| Formula | System | Functional | Restoring force on SiH at 110.43 fs [eV/Å] |
|---|---|---|---|
| H-terminated Si(111) (one H per surface Si atom) | recoil ejection of SiH from the surface, 8.74 eV center-of-mass recoil of SiH along the outward normal, with its Si atom 1.50 Å below the highest atom and 3 Si-Si bonds to the substrate, cell area 1.15 nm², T = 0 K, one trajectory | r²SCAN molecular dynamics | 0.00 |